1. gas-phase reaction NH2I → NHI + H: a collision-limit estimate on PBE0-D3(BJ) (remark: not checked against measurements) maximum possible log10 k∞ at 200 °C, k∞ in s⁻¹ -25.5, maximum possible log10 k∞ at 300 °C, k∞ in s⁻¹ -18.2, maximum possible log10 k∞ at 400 °C, k∞ in s⁻¹ -12.9
2. gas-phase reaction Hf(NMe2)3(NEtMe) → Hf(NMe2)3 + NEtMe: a collision-limit estimate on ωB97M-V//PBE0-D3(BJ) (remark: not checked against measurements) maximum possible log10 k∞ at 200 °C, k∞ in s⁻¹ -23.8, maximum possible log10 k∞ at 300 °C, k∞ in s⁻¹ -16.2, maximum possible log10 k∞ at 400 °C, k∞ in s⁻¹ -10.8
3. gas-phase reaction SnCl(OH)3 → Sn(OH)3 + Cl: a collision-limit estimate on r2SCAN-D4//PBE0-D3(BJ) (remark: not checked against measurements) maximum possible log10 k∞ at 200 °C, k∞ in s⁻¹ -22.8, maximum possible log10 k∞ at 300 °C, k∞ in s⁻¹ -16.0, maximum possible log10 k∞ at 400 °C, k∞ in s⁻¹ -11.2
4. gas-phase reaction Zr(OtBu)4 → Zr(OtBu)3 + OtBu: a collision-limit estimate on ωB97M-V//PBE0-D3(BJ) (remark: not checked against measurements) maximum possible log10 k∞ at 200 °C, k∞ in s⁻¹ -33.9, maximum possible log10 k∞ at 300 °C, k∞ in s⁻¹ -24.5, maximum possible log10 k∞ at 400 °C, k∞ in s⁻¹ -17.9
5. the gas-phase reaction AlCl2(NHiPr) → AlCl2 + NHiPr: a collision-limit estimate on ωB97M(2)//PBE0-D3(BJ) (remark: not checked against measurements) maximum possible log10 k∞ at 200 °C, k∞ in s⁻¹ -26.9, maximum possible log10 k∞ at 300 °C, k∞ in s⁻¹ -18.7, maximum possible log10 k∞ at 400 °C, k∞ in s⁻¹ -12.9
6. the gas-phase reaction BCl2(NEt2) → BCl(NEt2) + Cl: a collision-limit estimate on ωB97M(2)//PBE0-D3(BJ) (remark: not checked against measurements) maximum possible log10 k∞ at 200 °C, k∞ in s⁻¹ -38.1, maximum possible log10 k∞ at 300 °C, k∞ in s⁻¹ -28.4, maximum possible log10 k∞ at 400 °C, k∞ in s⁻¹ -21.5
7. gas-phase reaction LaCp3(PH3) → LaCp3 + PH3: a collision-limit estimate on ωB97M(2)//PBE0-D3(BJ) (remark: not checked against measurements) maximum possible log10 k∞ at 200 °C, k∞ in s⁻¹ 11.6, maximum possible log10 k∞ at 300 °C, k∞ in s⁻¹ 12.6
8. gas-phase reaction Ge(OH)3 → Ge(OH)2 + OH: a collision-limit estimate on CCSD(T)//PBE0-D3(BJ) (remark: not checked against measurements) maximum possible log10 k∞ at 200 °C, k∞ in s⁻¹ -4.6, maximum possible log10 k∞ at 300 °C, k∞ in s⁻¹ -0.9, maximum possible log10 k∞ at 400 °C, k∞ in s⁻¹ 1.7
9. gas-phase reaction Ta(NtBu)(OtBu)3 → Ta(NtBu)(OtBu)2 + OtBu: a collision-limit estimate on ωB97M(2)//PBE0-D3(BJ) (remark: not checked against measurements) maximum possible log10 k∞ at 200 °C, k∞ in s⁻¹ -32.5, maximum possible log10 k∞ at 300 °C, k∞ in s⁻¹ -23.0, maximum possible log10 k∞ at 400 °C, k∞ in s⁻¹ -16.3
10. the gas-phase reaction SbH2Cl → SbH2 + Cl: a collision-limit estimate on ωB97M(2)//PBE0-D3(BJ) (remark: not checked against measurements) maximum possible log10 k∞ at 200 °C, k∞ in s⁻¹ -18.6, maximum possible log10 k∞ at 300 °C, k∞ in s⁻¹ -12.6, maximum possible log10 k∞ at 400 °C, k∞ in s⁻¹ -8.3
11. the gas-phase reaction AsH2(SiMe3) → AsH2 + SiMe3: a collision-limit estimate on PBE0-D3(BJ) (remark: not checked against measurements) maximum possible log10 k∞ at 200 °C, k∞ in s⁻¹ -13.1, maximum possible log10 k∞ at 300 °C, k∞ in s⁻¹ -7.7, maximum possible log10 k∞ at 400 °C, k∞ in s⁻¹ -4.0
12. gas-phase reaction CH3I → CH2I + H: a collision-limit estimate on PBE0-D3(BJ) (remark: not checked against measurements) maximum possible log10 k∞ at 200 °C, k∞ in s⁻¹ -27.7, maximum possible log10 k∞ at 300 °C, k∞ in s⁻¹ -19.8, maximum possible log10 k∞ at 400 °C, k∞ in s⁻¹ -14.2